Calculated properties

With vdW-DF3-opt1, we obtain for InBaGe in P3m1 an electronic DOS in a window of about ±0.4 eV centered on the Fermi energy of 0.473 states/eV per atom.
With MS1, we obtain for a film, in (110) orientation, of calcium tin oxide (thickness ≈ 12 Å, indices referred to the ordered cell, Pb substituted for the outermost Ca) a conduction band minimum below the vacuum level of 3.56 eV.
Calculations on a neutral Ni antisite on the Co site in Ni3Co in P-6m2 (36 atoms/cell) with r2SCAN yield an electronic DOS in a window of about ±0.4 eV centered on the Fermi energy of 1.194 states/eV per atom, a spin polarisation in the vicinity of the Fermi level of -74.14 %, a total magnetic moment per cell of 33.81 μB and a maximum atom-resolved spin moment of 1.970 μB.
With r²SCAN+rVV10, we obtain for a neutral Sr-site vacancy (site 2 of 2) in VSr3N3 in Cmcm (28 atoms/cell) a total magnetic moment per cell of 2 μB and a maximum atom-resolved spin moment of 0.497 μB.
With rVV10, we obtain for VHf2S4Te2 in C2/m an a of 19.39 Å, a unit-cell parameter b of 3.572 Å, a cell parameter along the c axis of 6.634 Å, a crystallographic density D_x of 5.758 g cm⁻³, an average nearest-neighbor distance of 2.577 Å and a conventional-cell β of 96.44 degrees.
Calculations on the AlNiRhY2 (100) surface in Imm2 (thickness t = 6.2 Å) with PBEsol yield an electron work function of 3.47 eV.
Calculations on the aluminium oxide (010) surface in C2/c (thickness t = 5.7 Å) with optB86b-vdW (remark: doubtful: it includes the strain energy of another functional's geometry) yield a surface energy σ of 1.84 J m⁻². In experiments on Al2O3 (phase not stated), the mean surface energy is 0.905 J/m² (polycrystal).
With r²SCAN+D3(BJ)-ATM, we obtain for a neutral Ba vacancy (site 3 of 3) in Ba4SeTe3 in Pmmm (32-atom cell, from the pure elements) (remark: doubtful: it includes the strain energy of another functional's geometry) a formation energy of 7.04 eV.
With rev-vdW-DF2, we obtain for the ordered Ba0.5Ca1.5Ge (110) surface in Pmc21 (thickness t = 8.6 Å) (remark: doubtful: it includes the strain energy of another functional's geometry) a surface energy σ of 0.75 J m⁻².
With r2SCAN, we obtain for the Au4Pt (101) surface in I4/m (thickness t = 3.4 Å) an electron work function of 5.26 eV.
With vdW-DF-C09, we obtain for the InCdLiSe3 (010) surface in Cm (thickness t = 8.4 Å) an ionization potential (IP) of 5.99 eV.
Calculations on ZrTiGe in Ima2 with LDA yield a computed E_g of 0.00 eV.
Calculations on Cr5Ge3C in P63/mcm with SCAN+rVV10 (remark: doubtful: it includes the strain energy of another functional's geometry) yield a ΔH_f of 0.03 eV atom⁻¹.
With r2SCAN, we obtain for the BiSc2Te (11-20) surface in R-3m (thickness t = 6.2 Å) an electron work function of 3.66 eV.
Calculations on the GaVHf (100) surface in P4/nmm (thickness t = 9.2 Å) with LDA yield an electron work function of 4.14 eV.
Calculations on the (100) surface of La2Pd2Te in P4/mbm (11.7 Å film) with mBEEF yield an electron work function of 2.60 eV.